{"formula": "2H-WSe2", "sg": "P6_3/mmc, No. 194", "case": "rhenium atom occupying a tungsten lattice site adjacent to a nitrogen atom occupying a selenium lattice site, 2H structure with measured lattice constants, Cs-symmetric defect in charge state 0", "xc": "PBEsol", "mean N–W distance (defect N to 2 W neighbours) [Å]": 2.012}